At the MACE-MPA-0 (machine-learned potential) level, LuInOSe2 (space group P4/nmm, No. 129) shows a lowest optical phonon frequency at Γ (imaginary shown as negative) of 24.97 cm^-1.
According to PET-OMAD-S (machine-learned potential), ScRhCuZn (space group F-43m, No. 216) has a lowest optical phonon frequency at Γ (imaginary shown as negative) of 125.6 cm^-1.
According to r2SCAN, MnFe5 (space group F-43m, No. 216) (5 GPa) has a lowest optical phonon frequency at Γ (imaginary shown as negative) of 185.9 cm^-1.
According to PBEsol, Cu2Sb-type MnAlGe (space group P4/nmm, No. 129) (+2% (110) biaxial strain) has a lowest optical phonon frequency at Γ (imaginary shown as negative) of 119.9 cm^-1.
At the HSE06 level, CsSnFBr2 (space group P21/m, No. 11) (remark: doubtful: two programs disagree under PBEsol) shows a lowest optical phonon frequency at Γ (imaginary shown as negative) of -34.62 cm^-1.
At the r2SCAN level, ullmannite-type IrSbS shows a lowest optical phonon frequency at Γ (imaginary shown as negative) of 109.6 cm^-1, an average κ_L at 300 K of 21.87 W/(m·K) and a lattice thermal conductivity (κ_xx + κ_yy + κ_zz)/3 at 300 K with one isotope per element of 22.17 W/(m·K).
At the HSE06+D3 level, IBrCl2 (space group P-1, No. 2) (4 GPa) shows a lowest optical phonon frequency at Γ (imaginary shown as negative) of 57.17 cm^-1.
According to HSE06, L10 NiFe (space group P4/mmm, No. 123) (strained +3.6% in shear between [001] and [100]) has a lowest optical phonon frequency at Γ (imaginary shown as negative) of 215.2 cm^-1.
At the PBEsol level, LaCu4Ga (space group Cmmm, No. 65) shows a lowest optical phonon frequency at Γ (imaginary shown as negative) of 71.07 cm^-1, a λ_ep of 0.389 and an electron mean free path at 300 K of 6.258 nm.
According to r2SCAN, BaPdSnSi2 (space group I4mm, No. 107) has a lowest optical phonon frequency at Γ (imaginary shown as negative) of 87.27 cm^-1.
According to PBEsol, Sc6Al2O (space group Fm-3m, No. 225) has a lowest optical phonon frequency at Γ (imaginary shown as negative) of 106.1 cm^-1, a λ_ep of 0.356 and an electron mean free path at 300 K of 3.853 nm.
According to PBEsol, ZrPd3Au2 (space group Cmmm, No. 65) (+2% biaxial (001) strain at constant perpendicular cell length) has a lowest optical phonon frequency at Γ (imaginary shown as negative) of 74.80 cm^-1.
According to GFN1-xTB (tight binding), TiS2 (space group P42/mnm) (remark: doubtful: it relaxed to a cell whose proportions differ from the given one's by over 8%) has a lowest optical phonon frequency at Γ (imaginary shown as negative) of 33.86 cm^-1.
At the MACE-MPA-0 (machine-learned potential) level, SbAlPAs (space group Cc, No. 9) (lattice parameters set to TlAlPAs values) shows a lowest optical phonon frequency at Γ (imaginary shown as negative) of 31.53 cm^-1.
According to HSE06, Sr2BiH2 (space group I4/mmm, No. 139) (lattice parameters set to Sr2BiF2 values) has a lowest optical phonon frequency at Γ (imaginary shown as negative) of 71.39 cm^-1.
According to HSE06, V2TaSn (space group Cmcm, No. 63) (-2.25% (001) biaxial strain) has a lowest optical phonon frequency at Γ (imaginary shown as negative) of 78.61 cm^-1.
At the rVV10 level, Li2RuCl6 (space group R-3, No. 148) shows a lowest optical phonon frequency at Γ (imaginary shown as negative) of 89.39 cm^-1.
At the LDA level, VPd2Zn (space group P4/mmm) shows a lowest optical phonon frequency at Γ (imaginary shown as negative) of 109.7 cm^-1.
According to PET-OMAD-S+D3(BJ) (machine-learned potential), InAsS4 (space group I-4, No. 82) (remark: doubtful: it relaxed to a cell whose proportions differ from the given one's by over 8%) has a lowest optical phonon frequency at Γ (imaginary shown as negative) of 76.06 cm^-1.
At the r2SCAN level, TiCoPtGa (space group I-4m2) (at 2 GPa) shows a lowest optical phonon frequency at Γ (imaginary shown as negative) of 134.1 cm^-1.
At the r2SCAN level, YAg5 (space group F-43m) shows a lowest optical phonon frequency at Γ (imaginary shown as negative) of 40.63 cm^-1.
According to SevenNet-0 (machine-learned potential), LiFe2IO6 (space group R3, No. 146) has a lowest optical phonon frequency at Γ (imaginary shown as negative) of 88.51 cm^-1.
According to PET-OMat-S (machine-learned potential), B19 WIr (+1.6% biaxial (001) strain at constant perpendicular cell length) has a lowest optical phonon frequency at Γ (imaginary shown as negative) of 93.18 cm^-1.
According to rVV10, MgAg2SnS4 (space group P-42m) has a lowest optical phonon frequency at Γ (imaginary shown as negative) of 21.03 cm^-1.